Computed values

According to WC, Nb2Sn (space group Fmmm) has a mean density of states in a window of roughly ±0.4 eV centred on EF of 0.561 states/eV per atom.